[r²SCAN+rVV10] H-covered diamond (110) surface, neutral As atom on C's site, 1.07 nm² cell (remark: a carrier lies partly on the slab's underside): Bader charge of the As atom (in the top atomic layer, without that site's H) = 0.88 e